α-AlF3(01-12) at its sixfold site, ligand transfer F* + AlCl(CH3)2 → CH3* + AlFCl(CH3), which hands CH3 to a top Al atom (originally bonded to 6 F; already with 1 CH3 in place of as many F), 1.92 nm² cell | ωB97M-V//r2SCAN+rVV10 (remark: r2SCAN+rVV10 missed its lab check on barriers; a lower path may exist; the product has a lower form) | overall activation barrier including product desorption (maximum energy increase from any state to a subsequent one): 4.26 eV
triclinic Ge4SeS3 in #2, Au_Ge defect, chemically ordered alloy, 2i lattice site, coordination shell of 2 S and 1 Se with mean radius 2.48 Å | DD-RSH-CAM (remark: a charge may not be stable; this method missed its lab check) | maximum stable charge state: 1 e
aqueous cleavage of the Si-O bond of Si(OH)3-OB(OH)3⁻ (a cluster model of borosilicate glass) by H3PO4 with H3O⁺, microsolvated by 3 additional H2O, c(preassociated etchant) = 1 mol/L, associative path | r2SCAN-D4/SMD//B3LYP-D4 (remark: this method missed its lab check) | free energy of activation ΔG_act (25 °C, max. rise from reactants or any prior minimum): 58.6 kJ mol⁻¹ | per-bond log10 TST rate (rate in s⁻¹) for 1 M preassociated etchant at T = 25 °C: 2.5
reaction Rh(acac)(cod)* → Rh(CH3C(O)CHC(CH2)O)(cod)* + H* on Rh(111) precovered with 7.6 O per nm², 1.57 nm² cell, acac: acetylacetonate, cod: 1,5-cyclooctadiene | rev-vdW-DF2 (remark: this method missed its lab check on clean surfaces' barriers; the layer has a lower arrangement that the search missed; the layer rearranges into a higher form than its reference, and a lower one may exist; the search may have missed a lower arrangement of the layer) | TS energy shift, covered minus clean surface, gas-referenced: 1.38 eV
amorphous Ga-Zn oxide (Ga:Zn = 1:1), O atom (bonded to 2 Ga and 1 Zn; 3.61 Å from the defect) at interstitial H (charge -1; as H on metal; nearest metals Zn at 1.6 Å, Zn at 1.8 Å, Ga at 2.8 Å, Zn at 2.9 Å and Zn at 2.9 Å) | DFT-r2SCAN (remark: not checked against measurements; a learned potential made the glass; usually not the lowest form at this charge; without the cell's charged background, about 0.2 eV higher per unit of positive charge; with the core hole its sign may differ) | initial-state O 1s core-level shift (CLS) from the mean O binding energy in the defect-free film: -0.57 eV | initial-state ΔBE(O 1s) vs. the same atom without the defect: -0.05 eV
hydrogen-passivated (2×1) reconstruction of the silicon (001) surface, outside the reaction site, reaction PCl3(g) → PCl2* + Cl* (dissociative adsorption) at neighbouring atoms of two dimers in one row (bare Si and bare Si), in-plane supercell area 2.36 nm² | rev-vdW-DF2//r2SCAN+rVV10 (remark: r2SCAN+rVV10 missed its lab check on barriers) | transition-state energy relative to the adsorbed state: 0.09 eV | transition-state energy relative to the separated reactants: -1.16 eV | activation energy of the reverse reaction: 2.09 eV
a-GaZnO (Ga:Zn = 1:5), Zn atom (neighbours O at 1.91, 1.95 and 1.99 Å; H at 1.78 Å; nearest metal Zn at 2.88 Å; 1.78 Å from the defect) at an O vacancy holding one H (charge +1; as H on metal; the missing O was bonded to 4 Zn; nearest metals Zn at 1.6 Å, Zn at 2.0 Å, Zn at 2.1 Å, Zn at 2.9 Å and Zn at 3.5 Å) | LAK ΔSCF on r2SCAN geometries (remark: not checked against measurements; a learned potential made the glass; without the cell's charged background, about 0.2 eV higher per unit of positive charge) | ΔE_B(Zn 2p) with respect to the pristine-film Zn average: 0.18 eV
Si–O bond-breaking reaction of the HF2⁻ anion with the aluminum silicate cluster SiF3-OAl(OH)2(H2O) in water, 3 additional explicit H₂O, etchant at 1 mol L⁻¹, associative reaction path | LC-ωPBE-D3(BJ)/SMD//B3LYP-D4 (remark: this method missed its lab check; another path, with a much lower barrier, may be taken instead; the metal has fewer neighbors than in many solids, so may react far more easily than its film; the metal may hold too few waters; forms with a further bridge, which can be much lower, were left out) | free energy of activation ΔG_act (25 °C, max. rise from reactants or any prior minimum): 46.8 kJ mol⁻¹ | log10 of the Eyring rate constant per bond (s⁻¹) at 25 °C and 1 M etchant: 4.6
a-InGaO (In:Ga = 2:1), O atom (bonded to 2 In and 1 Ga; 3.05 Å from the defect) at an O vacancy holding two H (charge +2; as one H on metal and a hydroxyl; the missing O was bonded to 4 In; nearest metals In at 2.1 Å, In at 2.2 Å, In at 2.5 Å, In at 2.6 Å and Ga at 3.6 Å) | LAK on r2SCAN geometries (remark: such values missed their lab check; a learned potential made the glass) | ¹⁷O quadrupole coupling C_Q (eQV_zz/h): -4.03 MHz
HfZrO4 in Pc, Ta on Hf's site next to a vacancy of O, polar orthorhombic phase, Hf and Zr in alternate (001) planes, charge -2, spin 1/2, on the O site with 1 Hf and 2 Zr at a mean 2.11 Å, about C1 symmetry, nucleus: Ta with 5 O at 2.04 to 2.38 Å and 1 Zr at 2.83 Å, part of the defect and with the most spin | r2SCAN on HSE06 geometries (remark: transition-metal guests' couplings missed their lab check; the orbital term is left out, and may be large; the isotropic part lacks core polarization; in a test radical the isotropic part was over 25% off the all-electron value) | ¹⁸¹Ta anisotropic hyperfine parameter b (A∥ = a + 2b): 35.5 MHz
CO/β-Si3N4(0001) with 6.0 nm⁻² Si–H and 6.0 nm⁻² NH, undissociated, 0.67 molecules/nm² | r2SCAN+rVV10 | sum of the net atomic Bader charges over the adsorbate: -0.01 e | VL shift upon adsorption: 0.02 eV
antipolar orthorhombic Pbca ZrO2 with a gallium cation fraction of 12.5% and a compensating oxygen-vacancy concentration of 3.12% of O sites, in-plane lattice fixed to the polar phase's (001) plane at -2% biaxial strain, most stable orientation of this phase, one Zr28Ga4O62 special quasirandom structure | DFT-r2SCAN (remark: not checked against measurements) | relative energy ΔE (vs. monoclinic film): 43.5 meV per formula unit
step cyclo[C(CH2CH3)(SiH3)CHCHCHCH]* → (C5H4Et)* + SiH3* on Ni/Si-terminated NiSi(010) (axes b < a < c) | harmonic transition-state theory on optB88-vdW//rev-vdW-DF2 (remark: the same calculation in rev-vdW-DF2 missed its lab check on barriers) | decadic logarithm of the forward rate coefficient in s⁻¹ at 200 °C: 0.3 | decadic logarithm of the forward rate coefficient in s⁻¹ at 300 °C: 2.6 | decadic logarithm of the forward rate coefficient in s⁻¹ at 400 °C: 4.3 | log10 of the reactive sticking coefficient at 300 °C: 0.0
zircon-type HfSiO4, (F_O + Si_Hf) complex, charge 0, spin 1/2, about C1 symmetry, nucleus: O with 2 Si at 1.66 to 1.74 Å and 1 Hf at 2.35 Å, 1.74 Å from the atom with the most spin | r2SCAN on HSE06 geometries | ¹⁷O C_Q: -4.82 MHz | ∫(ρ↑ − ρ↓) dV over the atom's Voronoi cell: 0.051 electrons
the gas-phase protolysis SiF(OCH3)3 + CH3OH → Si(OCH3)4 + HF | PW6B95-D3(BJ)//ωB97X-D3(BJ) | enthalpy change of the reaction at 298 K: 38.5 kJ mol⁻¹
hydrolysis of the Si–O bond in the SiO2 cluster model Si(OH)2F-OSiH3 by H2O in aqueous solution, no further explicit waters, etchant at 1 mol/L, an alternative to the lowest path found, associative path | ωB97M-V/SMD//B3LYP-D4 (remark: this method missed its lab check) | free energy of activation ΔG_act (25 °C, max. rise from reactants or any prior minimum): 127.5 kJ mol⁻¹
non-crystalline In–Ga–Zn oxide with [In]:[Ga]:[Zn] = 1:3:6, O atom (bonded to 1 Ga and 3 Zn; 3.64 Å from the defect) at interstitial H (charge +1; as a hydroxyl; nearest metals Zn at 2.4 Å, Zn at 2.4 Å, Zn at 2.5 Å, Ga at 2.6 Å and Zn at 2.6 Å) | LAK on r2SCAN geometries (remark: such values missed their lab check; a learned potential made the glass) | ¹⁷O quadrupole coupling C_Q (eQV_zz/h): -2.53 MHz
HfF4(100) surface, ligand transfer F* + GaCl3 → Cl* + GaFCl2, which hands Cl to a top Hf atom (originally bonded to 6 F), 1.52 nm² slab cell | ωB97M-V//r2SCAN+rVV10 (remark: r2SCAN+rVV10 missed its lab check on barriers; a higher saddle may lie on the way) | ΔE‡ relative to the adsorbed state: 0.43 eV | transition-state energy relative to the separated reactants: -0.93 eV | energy barrier of the back reaction from the adsorbed products: 0.08 eV | overall activation barrier including product desorption (maximum energy increase from any state to a subsequent one): 1.95 eV
V_O + H near the interface of amorphous Al2O3 on beta-Ga2O3(-201), 6.0 Å from interface 1 on the β-Ga2O3 side | DFT-r2SCAN (remark: one site in one model; not checked against measurements) | H binding energy at fixed charge state q = +1 (free-atom reference, positive = bound): 3.56 eV | binding energy (positive if bound) relative to a free H atom (Fermi level at the CBM of β-Ga2O3): 2.51 eV
W/Pt(111) (single adatom, 3% biaxial compression) | DFT-PBEsol (remark: the same calculation in r2SCAN+rVV10 missed its lab check on metal adatoms) | energy change on adsorbing an isolated atom on the surface (negative if bound): -6.493 eV
Cl at the Σ11 (113)[1-10] symmetric tilt grain boundary in fcc Au, substituting on the most open Au site, one solute atom per 0.71 nm² | DFT-r2SCAN (remark: this method missed its lab check) | impurity segregation energy with respect to the substitutional position in bulk Au (negative = attractive): -0.22 eV
non-crystalline In–Ga–Zn oxide with [In]:[Ga]:[Zn] = 2:1:2, In atom (neighbours O at 2.06, 2.13, 2.16, 2.17 and 2.25 Å; nearest metal Zn at 3.05 Å; 5.23 Å from the defect) at an O vacancy holding one H (charge 0; as H on metal; the missing O was bonded to 2 Ga and 1 Zn; nearest metals Ga at 1.7 Å, Zn at 1.9 Å, Ga at 2.3 Å, Zn at 3.0 Å and In at 3.4 Å) | LAK on r2SCAN geometries (remark: a learned potential made the glass; it may ionize in a larger cell; this form is never the stable one in HSE06) | N_s↑ − N_s↓ in the atom's PAW sphere: 0.005 electrons | on-site p spin magnetisation within the PAW radius: 0.000 electrons | d spin density integrated over the atom's PAW sphere: 0.000 electrons
V_Si near the SiO2/Si(111) interface, Δz = 4.0 Å into Si from interface 1, site with coordination 4 (all Si) | TASK (remark: one site in one model; one charge is only metastable; a nearby site is lower; a lower state of another sort isn't counted; the same calculation in HSE06 missed its lab check) | thermodynamic transition level ε(+2/+1) relative to the Si valence band maximum: -0.50 eV | thermodynamic transition level ε(+1/0) relative to the Si valence band maximum: -0.33 eV
m-ZrO2, (La_Zr + Y_Zr) complex, charge -1, spin 1/2, about C1 symmetry, nucleus: O with 1 O at 2.14 Å, 3 Zr at 2.21 to 2.25 Å and 1 Y at 2.48 Å, 2.14 Å from the atom with the most spin | DFT-HSE06 (remark: this charge is never the stable one) | principal component of A(¹⁷O) with the smallest absolute value: -3.40 MHz | oxygen-17 hyperfine interaction tensor eigenvalue with the middle absolute value: -3.60 MHz | ¹⁷O A-tensor eigenvalue of largest magnitude: -198 MHz | core-polarization contribution to the ¹⁷O isotropic hyperfine coupling constant: 55.8 MHz